According to r²SCAN, the a fault with a vector of about [0.63 -0.63 0.5], which began as the antiphase boundary on (1 1 0) with displacement vector 1/2[1 -1 1] in CsCl-type RuAl (remark: it slid to another displacement vector as it relaxed) has an excess volume per area of 0.17 Å, a shortest Al-Al distance of 2.88 Å, a shortest Al-Ru distance of 2.53 Å and a shortest Ru-Ru distance of 2.63 Å.